Simulation summary

interface of Si$_{0.25}$Ge$_{0.6875}$Sn$_{0.0625}$ with Ge on Ge(001); HSE06 + spin-orbit coupling; electron barrier from the first layer into the second: -0.0252 eV; hole barrier from the first layer into the second: -0.0899 eV; theoretical first layer's gap: 0.831 eV; theoretical second layer's gap: 0.716 eV
211 MAX phase Nb$_{2}$AlC; r2SCAN; formation energy: -0.6 eV/atom
In$_{2}$Ge$_{2}$O$_{7}$(010) on a CuGaS$_{2}$(101) substrate; r²SCAN+rVV10; work of separation: 0.870 J/m²; shortest distance across: 1.95 Å; interface dipole: -0.130 eV
PrMg(110) on a tetragonal PbTiO$_{3}$(100) substrate; r²SCAN+rVV10 (remark: this method failed a lab check: work of separation); work of separation: 2.25 J/m²
CoPt(001) on a BaO(100) substrate; r²SCAN+rVV10; shortest distance across: 2.05 Å; interface dipole: 3.29 eV
Fm-3m NaI(100) on Pa-3 ZnSe2(100); r²SCAN+rVV10 with HSE06 band edges; valence offset (film less substrate): -1.12 eV; conduction offset (film less substrate): 1.69 eV
Cu$_{2}$CdSiTe$_{4}$(103)/CaSc$_{2}$O$_{4}$(100) interface; r²SCAN+rVV10 with HSE06 band edges; valence offset (film less substrate): 1.62 eV; conduction offset (film less substrate): -2.43 eV
α-In$_{2}$Se$_{3}$ monolayer (tetrahedral In down) supported on Cu(110); r²SCAN+rVV10; unrelaxed work of separation: 0.904 J/m²; spacing: 2.31 Å; work function of the contact: 4.48 eV; change of vacuum level on adding the sheet: 1.04 eV
SrN$_{2}$O$_{6}$(110)/Si(110) interface, fit 2; r²SCAN+rVV10 with HSE06 band edges; valence offset (film less substrate): -4.59 eV; conduction offset (film less substrate): 0.0788 eV
tetragonal dizirconium silicide (Zr$_{2}$Si) in I4/mcm, partner: GaN(10-10), face: (1 0 0); r2SCAN; work of adhesion to GaN(10−10) by r2SCAN: 2.28 J/m²
RuAl(100)/MgMoN$_{2}$(0001) contact, fit 3; r²SCAN+rVV10 with HSE06 band edges (remark: this method failed a lab check: a barrier's change between two metals on one substrate); electron barrier: 1.53 eV; hole barrier: -0.250 eV
tetragonal Ga1 Ni6 Te2 in I4mm; r2SCAN; formation energy: -0.2 eV/atom
BaHI(001) on a cubic C(100) substrate; r²SCAN+rVV10; work of separation: 0.323 J/m²; shortest distance across: 2.40 Å
Pd(110) on a LiZnP(110) substrate; r²SCAN+rVV10; shortest distance across: 2.25 Å; interface dipole: 0.842 eV
WSeS/Sb$_{2}$Te$_{3}$ van der Waals heterostructure; r²SCAN+rVV10 with HSE06 band edges (remark: this method failed a lab check: barrier for holes); hole barrier from the lower sheet into the upper: 0.701 eV
Ru(10$\bar{1}$1) on an Os(10$\bar{1}$1) substrate, fit 3; r²SCAN+rVV10; work of separation: 7.75 J/m²; shortest distance across: 2.64 Å; contact potential: -0.362 eV